Calculated properties

| crystal | case | functional | remark | log10 of the pre-exponential factor in s⁻¹ at 25 °C, including the zero-point contribution | log10 of the rate constant in s⁻¹ from the pre-reaction complex at 400 °C | log10 per-bond rate (s⁻¹, equilibrated with 1 bar of gas, 400 °C) | log10 of the pre-exponential factor in s⁻¹ at 400 °C, including the zero-point contribution | log10 of the rate constant in s⁻¹ from the pre-reaction complex at 900 °C | log10 per-bond rate (s⁻¹, equilibrated with 1 bar of gas, 900 °C) |
|---|---|---|---|---|---|---|---|---|---|
| amorphous Si44O66 cell representing SiOₓ at x = 1.5 | reaction Si-O + NH3 → Si-NH2 + H-O of one molecule with one Si-O bond, at a typical Si–O–Si linkage of 156°, breaking bond 1.63 Å, target Si bonded to 4 O, leaving O to 2 Si | transition-state theory on r2SCAN+rVV10 | not checked against measurements; the glass is a bond-switching model; no tunnelling or back reaction | 12.3 | -3.7 | -8.4 | 11.7 | 2.6 | -2.8 |